Ba<sub>2</sub>Tb<sub>2</sub>Co<sub>4</sub>O<sub>11</sub> (P2, monoclinic) was studied in r2SCAN+U, where its elastic constant (C44) equals 103 GPa, its elastic constant (C55) equals 58.7 GPa, its elastic constant (C66) equals 76.5 GPa, its elastic constant (C15) equals 0.5 GPa, its elastic constant (C25) equals -5.5 GPa and its elastic constant (C35) equals 7.8 GPa.